Simulation summary

Calculations on amorphous Al21.4Ti15.5O63.1 with r²SCAN with HSE06's shift (remark: a learned potential made the glass) yield a calculated band gap energy by the Tauc method of 4.22 eV and an index of refraction (n) for 633 nm light of 2.012.
Calculations on amorphous La16.6Si12.6Ti6.9O63.9 with r²SCAN with HSE06's shift (remark: a learned potential made the glass) yield a calculated band gap energy by the Tauc method of 4.65 eV and an index of refraction (n) for 633 nm light of 1.919.
Calculations on amorphous In18.6Sn10W5.9O65.5 with r²SCAN with HSE06's shift (remark: a learned potential made the glass) yield a calculated band gap energy by the Tauc method of 3.14 eV and an index of refraction (n) for 633 nm light of 2.080.
With r²SCAN with HSE06's shift, we obtain for amorphous Al22.6Zr11.5Hf3O62.9 (remark: a learned potential made the glass) a calculated band gap energy by the Tauc method of 5.48 eV and an index of refraction (n) for 633 nm light of 1.899.
With r²SCAN with HSE06's shift, we obtain for amorphous Si55B24P21 oxide (remark: a learned potential made the glass) a calculated band gap energy by the Tauc method of 7.33 eV and an index of refraction (n) for 633 nm light of 1.478.
Calculations on amorphous germanium-tellurium-selenium-sulfur (27 at.% Ge, 24 at.% Te, 39 at.% Se and 10 at.% S) with r²SCAN with HSE06's shift (remark: a learned potential made the glass; this method failed a lab check: Tauc gap, between like materials) yield a calculated band gap energy by the Tauc method of 1.12 eV.
With r²SCAN with HSE06's shift, we obtain for amorphous Al32.1Hf3.9Si2.7O61.3 (remark: a learned potential made the glass) a calculated band gap energy by the Tauc method of 5.95 eV and an index of refraction (n) for 633 nm light of 1.714.
With r²SCAN with HSE06's shift, we obtain for amorphous Zr29.1Bi3Ti1.7O66.2 (remark: a learned potential made the glass) a calculated band gap energy by the Tauc method of 4.64 eV and an index of refraction (n) for 633 nm light of 2.234.
With r²SCAN with HSE06's shift, we obtain for amorphous Hf29.1Y5.1O65.8 (remark: a learned potential made the glass) a calculated band gap energy by the Tauc method of 5.43 eV and an index of refraction (n) for 633 nm light of 2.080.
With r²SCAN with HSE06's shift, we obtain for amorphous La23.9Si10.4Zr3O62.7 (remark: a learned potential made the glass) a calculated band gap energy by the Tauc method of 5.56 eV and an index of refraction (n) for 633 nm light of 1.953.
With r²SCAN with HSE06's shift, we obtain for amorphous Ge36Ga22Te42 (remark: a learned potential made the glass; this method failed a lab check: Tauc gap, between like materials) a calculated band gap energy by the Tauc method of 0.714 eV.
Calculations on amorphous Si62Ba38 oxide with r²SCAN with HSE06's shift (remark: a learned potential made the glass) yield a calculated band gap energy by the Tauc method of 6.14 eV and an index of refraction (n) for 633 nm light of 1.635.